DFT results

## monoclinic Si₆GeSn₅ (Cm, monoclinic), neutral silicon vacancy defect (site 4 of 6), 36-atom cell
r²SCAN results
density of states within about 0.4 eV of the Fermi energy: 0.182 states/eV per atom

## Ba5Al5Sn (P-6m2), Bi substituting for Sn, 1 in 4
r²SCAN results
density of states within about 0.4 eV of the Fermi energy: 0.339 states/eV per atom

## rhombohedral Hf₂Ti₂Cr₃N₇ (R3m, rhombohedral)
r2SCAN+rVV10 results
remark: doubtful
density of states within about 0.4 eV of the Fermi energy: 0.272 states/eV per atom
spin polarization around the Fermi energy: -27.75 %
maximum local spin moment: 2.364 μ_B

## PtAgCu6 (P4/mmm), Pd substituting for Ag, 1 in 4
r²SCAN results
density of states within about 0.4 eV of the Fermi energy: 0.285 states/eV per atom

## tetragonal Hf₂Pd₉Bi (P4/mmm, tetragonal), neutral antisite hafnium on the palladium sublattice (site 2 of 4), 24-atom cell
HISS results
density of states within about 0.4 eV of the Fermi energy: 0.479 states/eV per atom

## tetragonal TiRh₂Ni (P4/mmm, tetragonal)
LDA results
density of states within about 0.4 eV of the Fermi energy: 0.922 states/eV per atom

## cubic NbNiCuAl (F4̄3m, cubic)
r²SCAN results
density of states within about 0.4 eV of the Fermi energy: 0.509 states/eV per atom

## CrPd6In (Pmmm)
r²SCAN results
density of states within about 0.4 eV of the Fermi energy: 0.847 states/eV per atom
maximum local spin moment: 3.384 μ_B